Simulation summary

wurtzite AlN with Zr on 12.5% of the cation sites and compensating vacancies on 4.17% of the cation sites, stress-free, one quasi-random Al40Zr6N48 cell, single domain
functional: DFT-LDA
remark: not checked against measurements
elastic modulus C11: 326 GPa
elastic modulus C12: 144 GPa
elastic modulus C13: 116 GPa
elastic modulus C33: 257 GPa
elastic modulus C44: 101 GPa

wurtzite Al0.67Sc0.33N with 4.17% of the anions replaced by As, zero stress, single Al32Sc16N46As2 SQS, monodomain state
functional: r2SCAN+rVV10
remark: not checked against measurements
elastic modulus C11: 298 GPa
elastic modulus C12: 146 GPa
elastic modulus C13: 118 GPa
elastic modulus C33: 240 GPa
elastic modulus C44: 92 GPa

Pca2₁ Hf0.5Zr0.5O2 with 6.25% Ga on cation sites, compensated by vacancies on 1.56% of O sites, one Hf15Zr15Ga2O63 quasi-random supercell as a single-domain (001) film, equibiaxial strain of -1%, Voigt axes set with 1 on the long axis and 3 on the polarization vector counted from the fluorite structure
functional: DFT-LDA
remark: not checked against measurements
elastic modulus C11: 398 GPa
elastic modulus C22: 410 GPa
elastic modulus C33: 418 GPa
elastic modulus C23: 150 GPa
elastic modulus C13: 132 GPa
elastic modulus C12: 180 GPa

wurtzite-structure Zn0.67Mg0.33O with 4.17% cation-site occupancy by scandium and 2.08% charge-compensating metal-site vacancies, zero stress, single Zn29Mg16Sc2O48 SQS, monodomain state
functional: r²SCAN
remark: not checked against measurements
elastic modulus C11: 197 GPa
elastic modulus C12: 117 GPa
elastic modulus C13: 99 GPa
elastic modulus C33: 154 GPa
elastic modulus C44: 45 GPa

(Mg, W)-codoped w-GaN with Mg on 37.5% and W on 12.5% of cation sites, zero stress, single Ga24Mg18W6N48 SQS, monodomain state
functional: HSE
remark: not checked against measurements
elastic modulus C11: 244 GPa
elastic modulus C12: 104 GPa
elastic modulus C13: 79 GPa
elastic modulus C33: 177 GPa
elastic modulus C44: 69 GPa

wurtzite GaN alloyed with La at 8.33% of the cation sites, zero stress, single Ga44La4N48 SQS, monodomain state
functional: GGA-PBEsol
remark: not checked against measurements
elastic modulus C11: 288 GPa
elastic modulus C12: 124 GPa
elastic modulus C13: 100 GPa
elastic modulus C33: 316 GPa
elastic modulus C44: 75 GPa

wurtzite Zn0.67Mg0.33O with Ce on 2.08% of the cation sites and compensating vacancies on 2.08% of the cation sites, stress-free, one quasi-random Zn30Mg16CeO48 cell, single domain
functional: HSE
remark: not checked against measurements
elastic modulus C11: 193 GPa
elastic modulus C12: 104 GPa
elastic modulus C13: 91 GPa
elastic modulus C33: 190 GPa
elastic modulus C44: 43 GPa

(Mg, Hf)-codoped w-AlN with Mg on 16.7% and Hf on 16.7% of cation sites, (0001) film, +3% biaxial strain, one Al32Mg8Hf8N48 SQS, single-domain
functional: GGA-PBEsol
remark: not checked against measurements
elastic modulus C11: 268 GPa
elastic modulus C12: 120 GPa
elastic modulus C13: 122 GPa
elastic modulus C33: 129 GPa
elastic modulus C44: 112 GPa

Pca2₁ ZrO2 with 12.5% Y on cation sites, compensated by vacancies on 3.12% of O sites, one Zr28Y4O62 quasi-random supercell as a single-domain (111) film, equibiaxial strain of 0%, Voigt axes set with 1 on the long axis and 3 on the polarization vector counted from the fluorite structure
functional: DFT-LDA
remark: not checked against measurements; a more distorted form of the stress-free polar phase is lower
elastic modulus C11: 329 GPa
elastic modulus C22: 376 GPa
elastic modulus C33: 386 GPa
elastic modulus C23: 142 GPa
elastic modulus C13: 129 GPa
elastic modulus C12: 154 GPa

(Li, P)-codoped w-AlN with Li on 12.5% and P on 12.5% of cation sites, zero stress, single Al36Li6P6N48 SQS, monodomain state
functional: GGA-PBEsol
remark: not checked against measurements
elastic modulus C11: 301 GPa
elastic modulus C12: 109 GPa
elastic modulus C13: 100 GPa
elastic modulus C33: 240 GPa
elastic modulus C44: 91 GPa

cation-codoped polar orthorhombic ZrO2 containing Gd (3.12% of cation sites) and Ta (3.12% of cation sites), fully relaxed (zero stress), one Zr30GdTaO64 SQS realization, single ferroelectric domain, Voigt axes 1 ∥ long lattice vector and 3 ∥ P counted from fluorite
functional: GGA-PBEsol
remark: not checked against measurements
elastic modulus C11: 356 GPa
elastic modulus C22: 371 GPa
elastic modulus C33: 357 GPa
elastic modulus C23: 124 GPa
elastic modulus C13: 110 GPa
elastic modulus C12: 143 GPa

(Li, Si)-codoped w-GaN with Li on 2.08% and Si on 4.17% of cation sites, zero stress, single Ga45Si2LiN48 SQS, monodomain state
functional: r²SCAN
remark: not checked against measurements
elastic modulus C11: 357 GPa
elastic modulus C12: 129 GPa
elastic modulus C13: 93 GPa
elastic modulus C33: 392 GPa
elastic modulus C44: 97 GPa